DFT results

Compound	Symmetry	System	Functional	Result
HfWC2	P4/mmm	-	PET-MAD-S 1.6 (machine-learned potential)	elastic constant C44 109.8 GPa; Poisson's ratio (Hill average) 0.281; longitudinal speed of sound in a polycrystal 5.881 km/s; transverse speed of sound in a polycrystal 3.248 km/s; elastic Debye temperature 482.4 K
Fe2CoNi	P4/mmm	-	DFT (r2SCAN)	magnetic moment 2.17 μB/atom
SnZnO2	P4mm	-	PBE+D3(BJ)	lowest optical phonon at the zone centre (negative if imaginary) 144.7 cm⁻¹
AgFeO2	Cmcm	+3% uniaxial strain along [100]	DFT-PBE	magnetic moment 0.00 μB/atom